Within TASK on r²SCAN geometries, heavily doped InAs (F-43m) with 3.12% substitution of In by Si ([Si] = 5.6×10²⁰ cm⁻³) (periodically repeated neutral impurity, at the pure host's r2SCAN+rVV10 lattice constants, SOC not included) (remark: the same calculation in HSE06 missed its lab check; the Fermi level is uncertain; the sampled k-points may miss some valleys) is found to have a Fermi energy referenced to the VBM of 1.832 eV and a shift of the absorption edge to higher energy of 1.303 eV.
the gas-phase reaction Ti(NMe2)3(OSiH3) → Ti(NMe2)2(OSiH3) + NMe2 was studied in PBE0-D3(BJ) (remark: not checked against measurements), where its bond dissociation energy at 298 K (as an enthalpy) equals 311.0 kJ/mol and its reaction entropy ΔSr (298 K, 1 bar) equals 202 J/(mol K).
gaseous S2Cl2 (name: disulfur dichloride) was studied in CCSD(T)//ωB97X-D3(BJ) (remark: not checked against measurements), where its vertical electron affinity (VEA) equals 0.47 eV and its first VDE of the corresponding monoanion equals 3.35 eV.
Within ωB97M-V/SMD//B3LYP-D4, the combined attack of HF(aq) and H₃O⁺(aq) that cleaves the Si–N bond in silicon nitride modeled as the cluster Si(NH₂)₂F-NH₂ (microsolvated by 3 additional H2O, c(preassociated etchant) = 1 mol/L, associative path) (remark: this method missed its lab check) is found to have an electronic energy ΔE of the fourth reaction intermediate (adduct) referenced to infinitely separated reactants of -203.5 kJ/mol, an electronic energy of TS3 (3 H transfers) relative to the separated reactants of -178.9 kJ/mol, a ΔE_elec of the adduct Int5 relative to infinitely separated reactants of -275.0 kJ/mol, an electronic energy of TS4 (Si–N bond cleavage) relative to the separated reactants of -210.7 kJ/mol and an electronic energy ΔE of the product complex referenced to the free reactants of -289.4 kJ/mol.
Within hybrid DFT (HSE06), O vacancy near the amorphous HfO₂/amorphous InGaZn₄O₇ interface (z = 3.1 Å into a-HfO₂ (z = 0 at interface 2), bonding neighbors: 3 Hf, 1 Zn) (remark: one site in one model; one charge is only metastable; this method missed its lab check) is found to have a (+1/0) charge transition level above the VBM of amorphous InGaZn₄O₇ of 3.61 eV, an energy from the +1/0 transition level up to the amorphous InGaZn₄O₇ CBM of -1.14 eV, a (+1/0) charge transition level above the VBM of amorphous HfO₂ of 3.54 eV and an energy from the +1/0 transition level up to the amorphous HfO₂ CBM of 2.02 eV.
Within transition-state theory on rev-vdW-DF2//r²SCAN+rVV10, the reaction Ru(EtCp)2 → C14H17Ru* + H* (by C-H scission; Ru(EtCp)2 = bis(ethylcyclopentadienyl)ruthenium) at a full inhibitor layer of butylamine (bound by BuNH2 → C4H10N* + ½ H2; 6.1 per nm²) on bare Cu(111) (1.48 nm² cell, gas at 10 Pa) (remark: not checked against measurements; a surface atom is drawn up, over an unknown barrier; an inhibitor lifts off the surface, over an unknown barrier; from a constrained structure, not a true saddle; includes a rearrangement of the surface; the final products' energy is unknown; with estimated vibrations) is found to have a common logarithm of the net per-site reaction rate in s⁻¹ at 150 °C, competition from other reactions ignored of -30.1, a common logarithm of the net per-site reaction rate in s⁻¹ at 250 °C, competition from other reactions ignored of -24.4 and a common logarithm of the net per-site reaction rate in s⁻¹ at 350 °C, competition from other reactions ignored of -20.6.
an In atom dissolved interstitially in amorphous Al₃O₃N (q = 0, ensemble mean over amorphous models, lowest-energy site in each) was studied in DFT (r2SCAN) (remark: this method missed its lab check; a learned potential made the glass; charge or spin leaves the guest in some cells), where its NN distance around In equals 2.27 Å.
The B interstitial (Bᵢ) in titanium nitride (TiN) [Fm-3m] (additional low-lying site, B in 4-fold N coordination, offset by 1.84 Å from the nearest unrelaxed N position) was studied in RPBE on rescaled r²SCAN geometries (remark: not checked against measurements), where its energy above the r2SCAN ground-state configuration (B coordinated by 3 N and 1 Ti, ZPE not included) equals 0.01 eV.
the reaction Ti(N(CH3)2)2Cl2* → Ti(N(CH3)2)2Cl* + Cl* on Si-terminated C54-TiSi2(111) was studied in optB88-vdW//rev-vdW-DF2 (remark: the same calculation in rev-vdW-DF2 missed its lab check), where its transition-state energy relative to the adsorbed reactant equals 0.89 eV and its Ea,app (from the gas-phase reactant) equals -0.94 eV.
The reaction Hf(MeCp)2Me(OMe) → C14H19HfO* + H* (by C-H scission; Hf(MeCp)2Me(OMe) = methoxo(methyl)bis(methylcyclopentadienyl)hafnium) at a full inhibitor layer of trimethoxy(propyl)silane (bound by Si(nPr)(OMe)3 → SiC6H15O3* + ½ H2; 1.9 per nm²), less one molecule per cell, on clean (0001) facet of Ru (supercell area 1.57 nm², p_gas = 10 Pa) was studied in transition-state theory on r²SCAN+rVV10 (remark: not checked against measurements; an unconfirmed saddle; other bonds change too; with estimated vibrations), where its Arrhenius parameter Ea for the rate constant from the adsorbed state at 250 °C equals 0.75 eV, its log10(ν / s⁻¹) of the reaction out of the adsorbed state at 250 °C equals 13.1, its log10(k/s⁻¹) from the adsorbed state at 250 °C equals 5.9, its log10 kr (reverse reaction, kr in s⁻¹) at 250 °C equals 3.2 and its log10 of the reactive sticking probability at 250 °C equals 0.0.
Within transition-state theory on PBE0-D3(BJ), the gas-phase reaction Nb(OtBu)5 + H2O → Nb(OH)(OtBu)4 + tBuOH (remark: not checked against measurements; the saddle lies below the separated products; the reactants first form a complex; the barrier from the reactants' complex may be much higher) is found to have a log10 of the pseudo-first-order rate constant in s⁻¹ at 100 Pa of co-reactant and 200 °C of 3.1, a log10 of the pseudo-first-order rate constant in s⁻¹ at 100 Pa of co-reactant and 300 °C of 2.8 and a log10 of the pseudo-first-order rate constant in s⁻¹ at 100 Pa of co-reactant and 400 °C of 2.7.
Within HSE06-D3(BJ)//r²SCAN+rVV10, the reaction Zr* + CH3CN(g) → Zr(CH3CN)* at a top Zr atom (originally bonded to 6 F) on β-ZrF₄ (100) surface (lateral cell area of 1.54 nm²) (remark: not checked against measurements) is found to have a reaction energy for uptake of the ligand of -1.49 eV.